Relaxed structures from a DFT study of the aqueous equilibrium [Sn(C2H4NO2)(OH)3(H2O)] ⇌ [Sn(C2H4NO2)(OH)4]⁻ + H⁺; ligand, in any protonation state: glycinate

They can include metastable forms and fragments. Learned potentials proposed many of the starting structures.

A dissolved species (2 C, 8 H, 1 N, 6 O and 1 Sn atoms, charge -1, singlet), relaxed in B3LYP-D4 in a continuum of water:
18
pbc="F F F"
Sn 0.17 0.168 -0.982
N 0.695 0.227 1.23
C -0.413 -0.29 2.051
C -1.35 -1.208 1.261
O -1.255 -1.192 -0.021
O -2.17 -1.897 1.883
H 1.535 -0.345 1.352
H 0.944 1.179 1.507
H -1.023 0.553 2.406
H -0.045 -0.835 2.931
O 1.783 1.335 -1.486
O 1.328 -1.522 -1.168
O -1.042 1.76 -0.501
O -0.783 -0.057 -2.778
H 1.52 2.268 -1.509
H 2.131 -1.315 -1.671
H -1.624 1.976 -1.245
H -0.4 -0.805 -3.261

A dissolved species (2 C, 10 H, 1 N, 7 O and 1 Sn atoms, charge -1, singlet), relaxed in B3LYP-D4 in a continuum of water:
21
pbc="F F F"
Sn 0.979 -0.34 0.624
N -1.255 0.007 0.393
C -1.793 1.213 -0.269
C -1.651 1.226 -1.795
O -1.206 0.193 -2.385
O -2.032 2.27 -2.37
H -1.601 -0.013 1.357
H -1.647 -0.83 -0.052
H -2.869 1.304 -0.05
H -1.297 2.102 0.142
O 2.94 -0.921 0.476
O 0.806 -1.136 -1.49
O 0.996 0.509 2.488
O 0.306 -2.184 1.229
O 1.25 1.464 -0.289
H 1.066 -2.742 1.456
H 2.182 1.549 -0.541
H 0.818 -0.168 3.16
H 0.619 -2.09 -1.501
H 3.396 -0.737 1.312
H -0.006 -0.677 -1.896

A dissolved species (2 C, 10 H, 1 N, 7 O and 1 Sn atoms, charge -1, singlet), relaxed in B3LYP-D4 in a continuum of water:
21
pbc="F F F"
Sn 0.296 1.201 -0.973
N 0.702 -1.223 1.448
C -0.608 -1.901 1.389
C -1.575 -1.345 0.342
O -1.226 -0.379 -0.417
O -2.687 -1.898 0.288
H 1.201 -1.216 0.52
H 0.617 -0.193 1.646
H -0.446 -2.966 1.17
H -1.088 -1.829 2.374
O -0.129 0.686 -2.919
O 0.722 1.45 1.053
O 1.739 -0.3 -0.865
O 1.537 2.684 -1.651
O -1.316 2.477 -0.809
H 0.098 2.093 1.422
H 2.093 3.008 -0.927
H -2.107 1.964 -0.584
H 1.77 -0.762 -1.717
H -0.9 0.101 -2.943
H 1.307 -1.655 2.154

A dissolved species (2 C, 8 H, 1 N, 6 O and 1 Sn atoms, charge -1, singlet), relaxed in B3LYP-D4 in a continuum of water:
18
pbc="F F F"
Sn 0.669 -0.632 -0.407
N -1.416 0.192 -0.03
C -1.364 1.396 0.818
C -0.082 1.474 1.65
O -0.025 2.293 2.577
O 0.89 0.7 1.317
H -1.958 -0.549 0.424
H -1.877 0.391 -0.921
H -2.228 1.45 1.495
H -1.381 2.29 0.178
O 2.621 -1.218 -0.233
O 0.077 -1.614 -2.112
O 1.065 1.06 -1.509
O 0.076 -2.134 0.867
H 3.188 -0.636 -0.761
H -0.141 -2.535 -1.903
H 1.088 0.837 -2.452
H 0.799 -2.765 1.003

A dissolved species with 12 outer waters (2 C, 32 H, 1 N, 18 O and 1 Sn atoms, charge -1, singlet), relaxed in B3LYP-D4 in a continuum of water:
54
pbc="F F F"
Sn 0.333 -0.791 -0.484
N -1.469 0.242 0.325
C -1.254 0.723 1.7
C 0.215 0.697 2.109
O 0.579 1.317 3.124
O 1.025 0.009 1.392
H -2.3 -0.364 0.252
H -1.651 1.038 -0.302
H -1.786 0.071 2.408
H -1.635 1.744 1.824
O 2.251 -1.501 -0.728
O -0.473 -1.388 -2.291
O 0.8 1.025 -1.377
O -0.317 -2.495 0.484
H 2.416 -1.617 -1.685
H -0.875 -2.268 -2.201
H 1.381 0.897 -2.143
H 0.423 -3.129 0.583
O -2.523 -3.628 -0.537
H -1.664 -3.255 -0.195
H -2.305 -4.03 -1.391
O -0.777 4.186 0.509
H -0.766 5.127 0.279
H 0.16 3.871 0.367
O 4.118 0.054 0.514
H 3.442 -0.49 0.03
H 4.7 0.403 -0.176
O -1.438 2.527 -1.724
H -0.567 2.054 -1.714
H -1.362 3.176 -0.992
O 3.177 2.134 2.138
H 3.494 1.367 1.605
H 2.4 1.794 2.627
O 1.663 3.182 0.019
H 2.199 2.873 0.785
H 1.402 2.357 -0.466
O 2.226 -3.871 0.583
H 2.31 -4.596 -0.053
H 2.368 -3.045 0.052
O -2.678 0.167 -2.831
H -2.433 1.044 -2.477
H -1.859 -0.375 -2.704
O 1.918 -1.678 -3.635
H 2 -2.569 -4.006
H 0.991 -1.626 -3.294
O -3.883 -1.203 -0.662
H -3.563 -0.735 -1.465
H -3.444 -2.085 -0.689
O -1.704 -2.521 2.817
H -1.191 -2.49 1.968
H -2.378 -3.2 2.668
O -0.671 3.864 3.331
H -0.766 4.032 2.368
H -0.261 2.975 3.366
